Calculations on Ti3Ta5C4 (P2_1) with r²SCAN yield a modulus of rigidity of 132 GPa and a modulus of elasticity of 334 GPa.